DFT results

The etch step (*O)2SiF2 + HCl(g) + H2O(g) → (*O)SiClF2 + *OH + H2O(g) (HCl breaking the Si-O back bond, with H2O as the proton's relay; once the site has reacted with 1 HF) on α-cristobalite SiO₂(101) with 4.9 single Si-OH groups per nm² (lateral cell area of 1.63 nm²) was studied in ωB97M-V//r2SCAN+rVV10 (remark: not checked against measurements; a better way to the gas may need less), where its desorption energy of the product molecule equals 0.59 eV.
The reaction PH3(g) + Cl* → PH2* + HCl(g) (exchange with a surface group; the two bonds swap partners) at a surface Ge atom next to Si on Cl-covered Si(001)-2×1 (2.36 nm² cell) was studied in ωB97M-V//r2SCAN+rVV10 with a CCSD(T) cluster correction (remark: not checked against measurements; includes a rearrangement after desorption), where its desorption energy E_des (gaseous product) equals -0.27 eV.
Within r2SCAN+rVV10, the reaction Si2H5* + H* → SiH2* + SiH4(g) (elimination from an adsorbed fragment; the group's SiH3 leaves with the other site's H) at two neighbouring atoms of a step's edge (Si-Si2H5 and Si-H) on stepped Si(001)-(2×1) with nonrebonded SB steps, H-terminated except at the reaction site (4.73 nm² slab cell) (remark: not checked against measurements; includes a rearrangement after desorption) is found to have a desorption energy E_des (gaseous product) of -1.27 eV.
Within r2SCAN+rVV10, the etch step *RuO2 + *Cl → RuO2Cl(g) (the Ru is an adatom, and takes Cl from the terrace) on Ru(0001) with 1.0 Cl/nm² on the terrace (lateral cell area of 1.01 nm²) (remark: not checked against measurements; a structure isn't fully relaxed; the open-shell product is less sure) is found to have a desorption energy of the product molecule of 4.68 eV.
Within HSE06-D3(BJ)//r2SCAN+rVV10, the etch step *GaCl2 + *N + HF(g) + HF(g) → *GaCl2-F + *N-H + HF(g) (HF splitting its H-F bond over GaCl2 and N, with a second HF as the proton's relay) on GaN(0001), with three Cl for every four top Ga atoms (1.05 nm² cell) (remark: not checked against measurements; a better way to the gas may need less; other bonds change too; the polar slab has an unscreened field; the product isn't quite the equation's) is found to have a desorption energy of the product molecule of 0.02 eV.
The etch step (*N)3Si(NH2) + HF(g) + HF(g) → (*N)2SiF(NH2) + *NH + HF(g) (HF breaking the Si-N back bond, with a second HF as the proton's relay) on β-Si₃N₄(101̄0) (NH₂: 4.5 nm⁻², NH: 4.5 nm⁻²) (periodic slab with a lateral area of 1.32 nm²) was studied in HSE06-D3(BJ)//r2SCAN+rVV10 (remark: not checked against measurements; a better way to the gas may need less), where its desorption energy E_des of the volatile product equals 0.87 eV.
The reaction O-Hf(C5H5)(NMe2)2* + H2O → O-Hf(C5H5)(NMe2)(OH)* + HNMe2 (co-reactant's ligand exchange; following O-H* + HfCp(NMe2)3 → O-Hf(C5H5)(NMe2)2* + HNMe2; the grafted Hf is bonded to two O of the surface) on hydroxylated monoclinic-phase HfO₂ (1̄11), OH site density 2.3 per nm² terminal plus 2.3 per nm² bridging (1.31 nm² slab cell) was studied in RPBE//r2SCAN+rVV10 (remark: not checked against measurements; includes a rearrangement after desorption), where its desorption energy E_des (gaseous product) equals -2.16 eV.
The etch step *NiF + *F → NiF2(g) (the Ni is an adatom, and takes F from the terrace) on (110) NiAl with 9.7 F nm⁻² on its terrace (lateral cell area of 0.92 nm²) was studied in RPBE//r2SCAN+rVV10 (remark: not checked against measurements; its electronic state is in doubt; other bonds change too; the open-shell product is less sure), where its desorption energy of the product molecule equals 2.76 eV.